First-principles data

crystal & space group & case & functional & number of atoms left out of place (interstitial, shifted or on another element's site) & number of atoms that took a like atom's site & final distance of the struck atom from its site [Å] \\
\hline
SiC (silicon carbide) & P6$_{3}$mc, No. 186 & PKA on the C sublattice, one simulation of a 51.4 eV primary knock-on atom with 4 bonds to silicon on one of the crystallographically distinct 4H sites, supercell of 192 atoms at 0 K, launched in the [0.45 0.55 -1 0.12] direction, 26° from head-on to a bonded atom, along a line missing the carbon atom 3.0 Å ahead by 0.8 Å & r2SCAN molecular dynamics & 3 & 0.00 & 2.5 \\
Al2O3 & - & recoiling Al atom, corundum structure, bonded to 6 O, 190-atom cell at 0 K, kicked about 3° off [000-1], 61° from pointing at a bonded neighbour, on a line that passes 0.2 Å from the Al atom 3.8 Å ahead, one trajectory after a recoil of 61.6 eV & r2SCAN molecular dynamics & 4 & 1 & 1.9 \\